orthorhombic zirconium disilicide (ZrSi2) (space group Cmcm, No. 63) was studied in r2SCAN, where its mean Bader charge on zirconium equals 1.44 e and its mean Bader charge on silicon equals -0.72 e.